Simulation summary

| compound | case | method | remark | activation energy from the adsorbed reactant [eV] |
|---|---|---|---|---|
| decomposition of surface-bound RhF6 to surface-bound RhF5 and F on Rh(111) with 23.8 coadsorbed B atoms per nm² | 1.01 nm² cell | r2SCAN+rVV10//rev-vdW-DF2 | the same calculation in rev-vdW-DF2 missed its lab check on clean surfaces' barriers; the surface itself rearranges; the layer rearranges into a lower form than its reference; an adsorbed state may be short-lived; the layer has a lower arrangement that the search missed; counts from the reactant's rearranged layer; the slab's lower magnetic state isn't used | 0.16 |